At the r2SCAN level, Sc substituting for Zr (14-fold site) in Zr3GeN (Cmcm) (1 in 18) shows a lattice parameter a of 3.487 Å, a lattice parameter b of 11.20 Å, a c lattice constant of 8.640 Å, a mean dopant–neighbour distance over the 2 closest atoms of 2.244 Å and a ΔV_atom/V_atom of -0.107 %.
At the r2SCAN level, P replacing Si (P_{Si}) (site 10 of 11) in C2 Si11 Sn3 (P3m1) (2.27% P) (remark: doubtful: the cells may differ in a second way, such as a distortion that only some of them made, so their differences needn't come from the stated change) shows a lattice parameter a of 3.819 Å, a c lattice constant of 25.35 Å and a ΔV_atom/V_atom of 0.310 %.
According to r2SCAN, Al replacing Ge (Al_{Ge}) in Ge1 La1 Pt1 Si1 (P2₁/m) (1 in 8) has a lattice parameter a of 4.362 Å, a lattice parameter b of 4.333 Å, a c lattice constant of 8.910 Å, a mean dopant–neighbour distance over the 3 closest atoms of 2.504 Å and a ΔV_atom/V_atom of 0.244 %.
At the PBEsol level, Co3 Nb1 Ti2 (C2/c) shows a lattice parameter a of 7.661 Å, a lattice parameter b of 11.71 Å and a c lattice constant of 4.052 Å.
At the r2SCAN level, Zr substituting for Hf (site 1 of 2) in Hf2TiN3 (P21/m) (25% Zr) shows a lattice parameter a of 5.453 Å, a lattice parameter b of 3.154 Å, a c lattice constant of 7.705 Å, a mean dopant–neighbour distance over the 6 closest atoms of 2.274 Å and a ΔV_atom/V_atom of 0.599 %.
At the r2SCAN level, Sb replacing Te (Sb_{Te}) in Cd3 Mg1 Te4 (P4̄3m) (1 in 16) shows a lattice parameter a of 6.532 Å, a mean dopant–neighbour distance over the 4 closest atoms of 2.773 Å and a ΔV_atom/V_atom of -0.069 %.
According to r2SCAN, Pb replacing Li (Pb_{Li}) in Li1 N1 Se1 Th1 (R3̄m) (1 in 8) has a lattice parameter a of 4.093 Å, a c lattice constant of 33.20 Å, a mean dopant–neighbour distance over the 7 closest atoms of 2.995 Å and a ΔV_atom/V_atom of 5.015 %.
According to r2SCAN, Ge4 Hf4 Ni1 (C2/m) has a lattice parameter a of 9.870 Å, a lattice parameter b of 3.750 Å and a c lattice constant of 8.853 Å.
At the r2SCAN level, Pb replacing Sn (Pb_{Sn}) in Ag6 Sb1 Sn1 (P4/mmm) (1 in 4) shows a lattice parameter a of 4.248 Å, a c lattice constant of 8.536 Å, a mean dopant–neighbour distance over the 12 closest atoms of 3.035 Å and a ΔV_atom/V_atom of 0.743 %.
According to PBEsol, Cu4 Mn1 Pd4 (I4/mmm) has a lattice parameter a of 7.859 Å, a c lattice constant of 3.801 Å, a ρ_calc of 10.39 g/cm3, a mean nearest-neighbour (NN) spacing of 2.559 Å and a minimum atomic pair distance r_min of 2.533 Å.
According to HSE06, Ta replacing Sc (Ta_{Sc}) in monoclinic wolframite ScNbO₄ (1 in 4) has a lattice parameter a of 4.791 Å, a lattice parameter b of 5.690 Å, a c lattice constant of 5.145 Å, a mean dopant–neighbour distance over the 6 closest atoms of 1.998 Å and a ΔV_atom/V_atom of 1.125 %.
According to HSE06, Sr5SSe4 (I4/mmm) has a lattice parameter a of 4.403 Å, a c lattice constant of 31.12 Å, a ρ_calc of 4.327 g/cm3, a mean nearest-neighbour (NN) spacing of 3.083 Å and an average bond length from S to its 6 closest atoms of 3.088 Å.